First-principles data

Calculations on tetragonal LaNiSnN (No. 129) with r2SCAN+rVV10 yield a density of states N(E) averaged over approximately E_F ± 0.4 eV of 0.390 states/eV per atom.

With vdW-DF-C09, we obtain for cubic KRuO₃ (No. 221) a density of states N(E) averaged over approximately E_F ± 0.4 eV of 0.755 states/eV per atom.

With DFT-r2SCAN, we obtain for MgAu2Al (P63/mmc) a D_calc of 10.37 g/cc, a ⟨d_NN⟩ of 2.693 Å, a unit cell dimension a of 4.362 Å, a cell parameter along the c axis of 8.649 Å and an average distance from Al to its 6 nearest neighbors of 2.629 Å.

With DFT-PBEsol, we obtain for trigonal CsRbZn₂P₂ (No. 164) a volume of 26 Å^3/atom.

Calculations on trigonal Ag₂AlGaS₄ (No. 156) (superlattice period 3 + 3) with DFT-r2SCAN yield a hole eff. mass (directional harmonic avg.) of 0.734 m_0.

With DFT-r2SCAN, we obtain for orthorhombic ordered Ta₃Al₀.₅Ga₀.₅ (No. 38) (superlattice period 1 + 1) a formation enthalpy of -0.2 eV per atom.

With SevenNet-0 (machine-learned potential), we obtain for cubic NiSi₂ (nickel disilicide) (No. 225) a v_L (polycrystal) of 6.138 km s⁻¹, a v_t (polycrystal) of 2.177 km s⁻¹ and a Debye temperature derived from elastic moduli of 310.1 K.

Calculations on IrCo4 (C2/m) with PET-OMat-S (machine-learned potential) yield a volume of 12 Å^3/atom.

With DFT-PBEsol, we obtain for tetragonal BeHgSiGeAs₄ (No. 82) (superlattice period 3 + 3) (remark: doubtful) a m_e* of 0.26 m_0.

With DFT-r2SCAN, we obtain for monoclinic Am₂O₂BrCl (No. 11) (superlattice period 2 + 2) a maximum site-projected spin moment of 6.022 μB.

With SevenNet-l3i5 (machine-learned potential), we obtain for tetragonal BaSrAu₂P₂ (No. 119) (superlattice period 1 + 1) a formation enthalpy of -0.9 eV per atom.

With DFT-r2SCAN, we obtain for orthorhombic ZrTaCo (No. 69) a volume of 17 Å^3/atom.

Calculations on Hg2BiSbAs2 (Pm) (1 + 1 superlattice) with DFT-PBEsol yield an average distance from Sb to its 3 nearest neighbors of 2.728 Å and an average distance from Bi to its 3 nearest neighbors of 2.818 Å.

Calculations on Hf2AgN (P63/mmc) with DFT-PBEsol yield a density of states N(E) averaged over approximately E_F ± 0.4 eV of 0.519 states/eV per atom.

With SOGGA, we obtain for tetragonal Mn₂Rh₂Co₂AlGa (No. 115) (superlattice period 1 + 1) a formation enthalpy of -0.4 eV per atom.

With SCAN+rVV10, we obtain for orthorhombic PdAg₂Se (No. 63) a theoretical electronic band gap of 0.0 eV.